Calculated properties

When GaB4P4Sb (space group Imm2) is calculated with r2SCAN-L, the density of states within about 0.2 eV of the Fermi level is 0.019 states/eV per atom.
We ran GGA-PBEsol on Ti3Pd5 (space group P4/mmm) (+3% biaxial strain in the (001) plane, other dimensions held) and found that its density of states within about 0.2 eV of the Fermi level is 0.667 states/eV per atom, its energy relative to the unstrained cell is 31.46 meV/atom and its mean in-plane stress, positive in tension is 10.38 GPa.
When V3Pd (space group Pm-3n, no. 223) (constrained to the V3Ni lattice) is calculated with GGA-PBEsol, the density of states within about 0.2 eV of the Fermi level is 1.505 states/eV per atom.
When CrMoNi8 (space group P4/m, no. 83) is calculated with DFT-LDA, the density of states within about 0.2 eV of the Fermi level is 1.110 states/eV per atom.
When CrPt2 (space group Immm, no. 71) is calculated with r2SCAN+rVV10 (remark: not the ground state; doubtful), the density of states within about 0.2 eV of the Fermi level is 0.835 states/eV per atom and the mean Fermi velocity is 3.762 10⁵ m/s.
We ran AM05 on Ru2CuAl (space group Pmmm, no. 47) and found that its density of states within about 0.2 eV of the Fermi level is 1.341 states/eV per atom and its mean Fermi velocity is 3.295 10⁵ m/s.
We ran r2SCAN-L on Nb2PdSi2 (space group Immm, no. 71) and found that its density of states within about 0.2 eV of the Fermi level is 0.339 states/eV per atom.
When BaPtZn2Si (space group I4mm, no. 107) (constrained to the BaPtZn2Ge lattice) is calculated with r²SCAN, the density of states within about 0.2 eV of the Fermi level is 0.382 states/eV per atom, the Drude plasma energy (mean over directions) is 4.405 eV, the Drude plasma energy (in the basal plane) is 3.950 eV, the Drude plasma energy (along c) is 5.196 eV, the resistivity times mean free path, ρλ (mean over directions) is 18.42 10⁻¹⁶ Ω m² and the resistivity times mean free path, ρλ (in the basal plane) is 19.42 10⁻¹⁶ Ω m².
When MgAl3O (space group Pm-3m, no. 221) is calculated with GGA-PBEsol, the density of states within about 0.2 eV of the Fermi level is 0.720 states/eV per atom.
When ScHf4Cu (space group P4/mmm, no. 123) is calculated with GGA-PBEsol, the density of states within about 0.2 eV of the Fermi level is 1.169 states/eV per atom, the shear modulus (Hill average) is 43.75 GPa, the Young's modulus (Hill average) is 114.0 GPa, the elastic constant C11 is 171.8 GPa, the elastic constant C12 is 51.80 GPa and the elastic constant C13 is 79.52 GPa.
When AgCu3 (space group Pmmm, no. 47) is calculated with DFT-LDA, the density of states within about 0.2 eV of the Fermi level is 0.272 states/eV per atom and the mean Fermi velocity is 10.51 10⁵ m/s.
We ran r²SCAN on W3Mo3SnGe (space group R3, no. 146) (constrained to the Nb3Mo3SnGe lattice) and found that its density of states within about 0.2 eV of the Fermi level is 0.498 states/eV per atom.